DFT results

Crystal; Space group; System; Method; Remark; Result
low quartz (silicon(IV) oxide); -; N_O–Mg_Si complex, lowest formation energy configuration for each q; HSE; not checked against measurements; "relaxation volume (charge +2, Fermi level at the valence band top) 9.0 Å³; relaxation volume (charge +2, Fermi level at the conduction band bottom) 42.7 Å³"
indium monophosphide; -; Hf_i defect, ground-state configuration along the migration path; r²SCAN; this method missed its lab check; "relaxation volume (charge +2, Fermi level at the valence band top) 29.6 Å³; relaxation volume (charge +2, Fermi level at the conduction band bottom) 56.9 Å³"
cubic diamond (carbon); -; S_C–Al_C complex, lowest formation energy configuration for each q; r²SCAN; -; "relaxation volume (charge 0) 18.4 Å³; slope of the formation energy with tensile biaxial strain in the (001) plane (charge 0, minimum over orientations) -1075 meV/%; slope of the formation energy with tensile biaxial strain in the (001) plane (charge 0, maximum over orientations) -848 meV/%; slope of the formation energy with tensile strain under uniaxial stress along [110] (charge 0, minimum over orientations) -704 meV/%; slope of the formation energy with tensile strain under uniaxial stress along [110] (charge 0, maximum over orientations) -357 meV/%"
elemental silicon; -; Co_i–Zn_Si complex, lowest formation energy configuration for each q; HSE; the spin is unsure; "relaxation volume (charge 0) 5.7 Å³; slope of the formation energy with tensile biaxial strain in the (001) plane (charge 0, minimum over orientations) -71 meV/%; slope of the formation energy with tensile biaxial strain in the (001) plane (charge 0, maximum over orientations) -30 meV/%; slope of the formation energy with tensile strain under uniaxial stress along [110] (charge 0, minimum over orientations) -48 meV/%; slope of the formation energy with tensile strain under uniaxial stress along [110] (charge 0, maximum over orientations) 20 meV/%"
tantalum heminitride; P-31m, No. 162; B interstitial migration, resting state B_N plus kicked-out N, rate-limiting saddle of three-dimensional migration, CN = 5 Ta, off-lattice host N; r²SCAN; rough, from a coarse k-mesh; relaxation volume 8.8 Å³
gallium mononitride; -; Mn_Ga–Ca_Ga complex, lowest formation energy configuration for each q; r²SCAN; not checked against measurements; "relaxation volume (charge +1, Fermi level at the valence band top) 9.5 Å³; relaxation volume (charge +1, Fermi level at the conduction band bottom) 15.2 Å³; slope of the formation energy with tensile biaxial strain in the (001) plane (charge +1, Fermi level at the valence band top) -237 meV/%; slope of the formation energy with tensile strain under uniaxial stress along [100] (charge +1, Fermi level at the valence band top, minimum over orientations) -86 meV/%; slope of the formation energy with tensile strain under uniaxial stress along [100] (charge +1, Fermi level at the valence band top, maximum over orientations) -68 meV/%"
gallium monoarsenide; -; Si_Ga–Cu_Ga complex, lowest formation energy configuration for each q; DD-r²SCAN; -; "relaxation volume (charge 0) -8.4 Å³; slope of the formation energy with tensile biaxial strain in the (001) plane (charge 0, minimum over orientations) 31 meV/%; slope of the formation energy with tensile biaxial strain in the (001) plane (charge 0, maximum over orientations) 72 meV/%; slope of the formation energy with tensile strain under uniaxial stress along [110] (charge 0, minimum over orientations) 2 meV/%; slope of the formation energy with tensile strain under uniaxial stress along [110] (charge 0, maximum over orientations) 69 meV/%"
Si2N2O; Cmc21; interstitial Cr, in the lowest form on its migration path; GGA-PBEsol; not checked against measurements; "relaxation volume (charge +1, Fermi level at the valence band top) -5.2 Å³; relaxation volume (charge +1, Fermi level at the conduction band bottom) 5.2 Å³"
alpha-Al2O3; R-3c; C on Al's site next to Cl on O's site, in its lowest form at each charge; r²SCAN; not checked against measurements; "relaxation volume (charge +1, Fermi level at the valence band top) 10.8 Å³; relaxation volume (charge +1, Fermi level at the conduction band bottom) 18.7 Å³"
bixbyite indium sesquioxide; Ia-3, No. 206; Ag_In defect, lowest formation energy configuration for each q; HSE; not checked against measurements; "relaxation volume (charge +1, Fermi level at the valence band top) -2.2 Å³; relaxation volume (charge +1, Fermi level at the conduction band bottom) 3.7 Å³"
monoclinic gallia; -; Mg_Ga–Be_Ga complex, lowest formation energy configuration for each q; HSE; not checked against measurements; "relaxation volume (charge 0) 0.3 Å³; slope of the formation energy with tensile biaxial strain in the (001) plane (charge 0) -15 meV/%; slope of the formation energy with tensile strain under uniaxial stress along [100] (charge 0) 14 meV/%"
wurtzite beryllium monoxide; -; V_Be–V_Be complex, lowest formation energy configuration for each q; r²SCAN; "the spin is unsure; not checked against measurements"; "relaxation volume (charge -1, Fermi level at the valence band top) 3.8 Å³; relaxation volume (charge -1, Fermi level at the conduction band bottom) -4.2 Å³; slope of the formation energy with tensile biaxial strain in the (001) plane (charge -1, Fermi level at the valence band top) -137 meV/%; slope of the formation energy with tensile strain under uniaxial stress along [100] (charge -1, Fermi level at the valence band top, minimum over orientations) -61 meV/%; slope of the formation energy with tensile strain under uniaxial stress along [100] (charge -1, Fermi level at the valence band top, maximum over orientations) -47 meV/%"